First-principles data

crystal  case  functional  remark  lowest segregation energy, referenced to a substitutional site in bulk RhAl (negative values favour segregation) [eV]
Ge substituting for Al at the Σ3 (112)[1-10] symmetric tilt grain boundary in CsCl-type RhAl  one solute atom per 0.87 nm²  RPBE  not checked against measurements  -0.50
Cu replacing Rh at the coincidence interface of RhAl(110) with O-terminated α-quartz SiO2(0001)  one solute per 1.25 nm² of interface, lattice-matched at 10:6 surface cells with a 0° twist, mismatch strain of 0.9% and -1.1% taken up by SiO2  RPBE  not checked against measurements; an idealized interface, with no sites tried inside the SiO2; the partner has distorted  -2.65